{"compound": "HfO2", "space_group": "Pca21", "system": "Ti on Hf's site, charge +1, spin 1/2, about C1 symmetry, nucleus: O with 3 Hf at 2.02 to 2.19 Å, 5.06 Å from the atom with the most spin", "method": "HSE06 hybrid DFT", "remark": "a lower, rearranged state exists; the electron may be partly the host's own", "¹⁷O principal hyperfine coupling constant (smallest in magnitude) [MHz]": 0.15, "¹⁷O HFC principal value Aii (second largest in magnitude) [MHz]": 0.19, "largest-magnitude principal value of the ¹⁷O hyperfine tensor [MHz]": -7.96, "core contribution to the ¹⁷O Fermi contact term [MHz]": 2.18}